[DD-RSH-CAM with spin-orbit coupling] HgK6S4 (P63mc): calculated E_gap = 3.81 eV
[r²SCAN+rVV10] La4S2Br3 (P-3m1): Φ (lowest-energy face, lowest-energy termination) = 4.05 eV
[r2SCAN] Ga4GeSb2Te (I-42m): density ρ = 5.42 g/cm³, E_hull (compound itself excluded from the hull) = 5 meV/atom, cohesive energy of the solid = 3.06 eV atom⁻¹
[r²SCAN+rVV10] AcTiO3 (Pm-3m): ΔEf = -3.58 eV atom⁻¹
[r2SCAN] Zn3Pd3La3H2 (P-62m), without spin polarization: density ρ = 7.56 g/cm³, cohesive energy of the solid = 3.63 eV atom⁻¹, electronic density of states at the Fermi level N(EF) = 0.64 per eV per atom
[r2SCAN] SnCu2Li (P63/mmc), face: (1 0 0): surface energy of the most stable (100) termination = 0.81 J/m^2
[r²SCAN+rVV10] RhLuGe2 (Immm): elongation of the Wulff shape = 1.13, flatness of the Wulff polyhedron = 1.07, surface area fraction of the dominant form on the equilibrium crystal shape = 20 %, average surface energy of the equilibrium crystal shape = 1.58 J/m^2, formation energy of a 5 nm nanoparticle = -0.609 eV atom⁻¹, sphericity of the Wulff shape = 0.95
[r2SCAN] SnZr5Sb3 (P63/mcm), (10-10) face: surface energy per unit area = 1.06 J/m^2
[r2SCAN] GaTaO4 (Pnc2), (110) surface: EA (semi-local DFT) = 4.23 eV, IE (semilocal DFT) = 8.18 eV
[r2SCAN] Mg17AuAl11 (Cm): volume = 19.5 Å3/atom
[HSE06] monoclinic ZnAs2: valence-band Nv*K* at the HSE06 level = 4.0, HSE06 hole effective mass along the lightest direction = 0.14 m_e, HSE06 hole effective mass along the heaviest direction = 6.55 m_e, smallest HSE06 direct gap between the top two valence bands near the band edge = 0.00 eV, assured hole Fermi surface complexity factor (HSE06) = 4.0, assured hole density-of-states effective mass (HSE06) = 0.87 m_e
[r2SCAN] Zr2Ti3Ge4 (P21/c), (11-3) surface: surface energy per unit area = 1.94 J/m^2